At the r2SCAN meta-GGA level, KInGeO4 (P2_1/m) shows a b-axis hole effective mass of 0.81 m₀ and a mh* (2° from a) of 18 m₀.